Computed values

Compound & Symmetry & System & measured & Method & Remark & Result \\
\hline
NbCr4Al3 & P4/mmm & - & - & DFT-PBEsol & - & density of electronic states g(E) within roughly 0.2 eV on either side of the Fermi level 0.673 states/eV per atom; spin polarisation near the Fermi level -2.53 %; largest on-site spin moment 2.502 μ_B; orbital magnetic moment of the most magnetic element -0.011 μ_B; GH 90.59 GPa; polycrystalline Young's modulus (Hill) 224.8 GPa \\
silver aluminum sulfide (AgAlS2) & Amm2 & - & AgAlS2 (chalcopyrite, I-42d): refractive index 2.3 & r²SCAN+D4 & - & E_onset (α = 10 μm⁻¹) 3.134 eV; power reflection coefficient at 589 nm 20.27 %; refractive index at 589 nm 2.633; absorption index k at 589 nm 0.100; refractive index at 193 nm 2.461; absorption index k at 193 nm 1.487 \\
InSbTe2 & C2/m & - & - & MS-PBEl & doubtful: the gap is so narrow that the bands may be crossed or inverted & calculated VBM–CBM gap 0.14 eV \\
Sn3Mg2Se2Te3 & Immm & +1.5% biaxial strain in the (001) plane & - & DFT-HSE06 & - & calculated VBM–CBM gap 0.75 eV \\